Computed values

At the HSE06 hybrid DFT level, V_O with added N near the a-HfO$_{2}$/a-In$_{2}$O$_{3}$ interface (1.3 Å from interface 1 on the amorphous In$_{2}$O$_{3}$ side) (remark: one site in one model; one charge is only metastable; the glass itself may hold the carrier; includes a wider rearrangement of the stack; an unsure charge correction; this method missed its lab check) shows a (+4/+3) charge transition level above the VBM of amorphous In$_{2}$O$_{3}$ of 2.08 eV and a (+3/-1) charge transition level above the VBM of amorphous In$_{2}$O$_{3}$ of 2.51 eV.